Simulation summary

- silicon-XII, (0001) in-plane biaxial strain of +2%: PET-MAD-S 1.6 (machine-learned potential) lowest Γ-point phonon frequency excluding acoustic modes (imaginary reported as negative) 150.7 1/cm
- HfSnO4 (space group Cmmm), -1.5% uniaxial strain along [010]: PBE lowest Γ-point phonon frequency excluding acoustic modes (imaginary reported as negative) 113.5 1/cm